V_Cu in Cu₂Ga₂SeS₃ [C2] (in the growth limit that most favours this defect) was studied in r²SCAN with HSE06 band edges, where its ΔE_f(q = 0) with the Fermi energy at the VBM equals 0.68 eV and its ΔE_f(q = -1) with the Fermi energy at the VBM equals 0.75 eV. Hᵢ in cubic barium zirconium oxide [Pm3̄m] was studied in HSE06 hybrid DFT, where its E(+/-) - E_VBM equals 3.99 eV and its E_CBM - E(+/-) equals 0.70 eV. F_O in CaFe2O4-type strontium scandate (on the 4c site with fractional coordinates (0.38, 0.25, 0.52)) was studied in r²SCAN with HSE06 band edges (remark: further charges may be stable), where its E(+/0) - E_VBM equals 5.04 eV and its E_CBM - E(+/0) equals 0.11 eV. The (111) surface of BaSrCa2Se4 [P2/m] (ending in BaSrCa2Se4 over BaSrCa2Se4, from the bulk band edges) was studied in HSE06 hybrid DFT, where its ionization potential equals 4.96 eV.